DFT results

Calculations on HfAg5 (P4/mmm) with optB88-vdW yield a B0 of 93 GPa. Calculations on SnHf2SiO8 (P2/m) with PBEsol yield a B0 of 221 GPa. With HSE06+D3(BJ), we obtain for Hf4N4AtBr3 (Fmm2) a B0 of 48 GPa. Calculations on NbRu2RhAl2 (P4mm) with PET-OMat-S (machine-learned potential) yield a B0 of 197 GPa. With rVV10, we obtain for ZrMoS4 (Pm) a B0 of 50 GPa. With PET-OMAD-S (machine-learned potential), we obtain for BeCdSn2Sb4 (I-4) a B0 of 44 GPa. Calculations on ordered BeSn0.5Si0.5As2 (I-4) with PBEsol yield a B0 of 74 GPa. With SevenNet-0 (machine-learned potential), we obtain for Ga6P3NSb2 (Cm) a B0 of 55 GPa. Calculations on ordered SiS0.5Se1.5 (C2) with PET-OMat-S (machine-learned potential) yield a B0 of 19 GPa. Calculations on AgAuPbO2 (C2/c) with PBEsol yield a B0 of 54 GPa. With HSE06, we obtain for Zr5Mo (C2/m) a B0 of 98 GPa. With MACE-MPA-0 (machine-learned potential), we obtain for MgIn5O8 (F-43m) a B0 of 107 GPa. With PBEsol, we obtain for RhAg2 (I4/mmm) a B0 of 160 GPa. With HSE06, we obtain for In4SiO8 (C2/m) a B0 of 99 GPa. Calculations on Mg3CdZn2S6 (P3m1) with PBEsol yield a B0 of 63 GPa. Calculations on ordered FrRb3Te0.5Se1.5 (Fmm2) with PET-MAD-S 1.6 (machine-learned potential) yield a B0 of 14 GPa. With MACE-MPA-0 (machine-learned potential), we obtain for GaAlBSbP2 (C2) a B0 of 75 GPa. With PET-OMat-S (machine-learned potential), we obtain for ordered Sn0.1Ge0.2Si0.7 (R3m) a B0 of 71 GPa. Calculations on SrH4O2Br2 (C2/m) with MACE-MPA-0 (machine-learned potential) (remark: doubtful: it relaxed to a cell whose proportions differ from the given one's by over 8%) yield a B0 of 17 GPa. Calculations on ordered MgS0.2Te0.8 (Imm2) with PET-OMAD-S (machine-learned potential) yield a B0 of 38 GPa. With PBEsol, we obtain for Nb4GaSiN2 (P-6m2) a B0 of 206 GPa. With PBEsol, we obtain for Ti2GeO (R3m) a B0 of 172 GPa. With PET-OMAD-S+D3(BJ) (machine-learned potential), we obtain for Mg2SeCl2 (P-3m1) a B0 of 36 GPa. With PBEsol, we obtain for BeZnGe2As4 (I-4) a B0 of 72 GPa. Calculations on AlB3P4 (Cm) with r2SCAN yield a B0 of 135 GPa. With PBEsol, we obtain for Mo8NbW (P-1) a B0 of 275 GPa. With PET-OMat-S+D3(BJ) (machine-learned potential), we obtain for BeCd3Se2Te2 (Pmm2) a B0 of 50 GPa. With PET-MAD-S 1.6+D3(BJ) (machine-learned potential), we obtain for PoTe3Cl4 (Cm) a B0 of 18 GPa. Calculations on AgZn2Ga (R3m) with PBEsol yield a B0 of 89 GPa. With PBEsol, we obtain for Mn2PdGe (P4/mmm) a B0 of 139 GPa. With PBEsol, we obtain for Mg2YSnN (P4/mmm) a B0 of 87 GPa. Calculations on LaYPdZn (Amm2) with MACE-MPA-0 (machine-learned potential) yield a B0 of 56 GPa.